As vacancy with added NH near the interface of Al2O3 on cation-terminated In0.5Ga0.5As(001), 2.0 Å beneath interface 1 in In0.5Ga0.5As, upper cation-terminated (001) In0.5Ga0.5As–Al2O3 interface
functional: HSE06 hybrid DFT
remark: one site in one model; shallow levels aren't counted
charge state stable throughout the band gap of In0.5Ga0.5As: 1 e